Computed values

compound, case, method, remark, result
β phase of the clean GaAs(001)-c(4×4) surface, "reaction Zn(CH3)2(g) → ZnCH3* + CH3* (dissociative adsorption) at the two atoms of one dimer (bare As and bare As), site: central dimer of a block, cell area: 1.28 nm²", transition-state theory on r2SCAN+rVV10, this method missed its lab check on barriers; other bonds change too, "log10 of the reaction rate per free site in s⁻¹ from the gas at 1 Torr and 400 °C -3.9; log10 of the reaction rate per free site in s⁻¹ from the gas at 1 Torr and 550 °C -2.7; log10 of the reaction rate per free site in s⁻¹ from the gas at 1 Torr and 700 °C -1.9; base-10 logarithm of the rate constant (s⁻¹) at 400 °C, with the adsorbed state as the initial state 3.6; base-10 logarithm of the rate constant (s⁻¹) at 550 °C, with the adsorbed state as the initial state 5.3; base-10 logarithm of the rate constant (s⁻¹) at 700 °C, with the adsorbed state as the initial state 6.5"
hydrogen-passivated Si0.5Ge0.5(100)-2×1 surface (one H on each dimer atom), "F atom (in F2N; bonded to N; one of 2 alike) of reacted NF3 (split into F2N (on Ge) and F (on Si)), surface coverage 0.82 nm⁻²", r2SCAN on r2SCAN+rVV10 geometries, one random arrangement of the alloy; other products may be lower, ground-state partial charge on F from Bader analysis -0.37 e
gaseous LuCl3, name: lutetium trichloride, binary-encounter-Bethe (BEB) theory on Hartree-Fock orbitals with an ωB97M-V threshold, not checked against measurements; Hartree-Fock's electronic state may differ from DFT's, 12 eV total electron ionisation (EI) cross-section 0.0448 Å²; 15 eV total electron ionisation (EI) cross-section 1.54 Å²; 20 eV total electron ionisation (EI) cross-section 4.82 Å²; 30 eV total electron ionisation (EI) cross-section 8.79 Å²; 50 eV total electron ionisation (EI) cross-section 12.0 Å²; 70 eV total electron ionisation (EI) cross-section 12.7 Å²
isolated slab with 4 metal-atom layers built from bulk ferroelectric Pca21 Hf0.5Zr0.5O2 in the (100) orientation, "P ∥ c, alternating Hf/Zr planes, unpassivated", PBEsol on r2SCAN+rVV10 geometries, not checked against measurements, parent-crystal ΔE vs. bulk monoclinic (P21/c) 55.2 meV per cation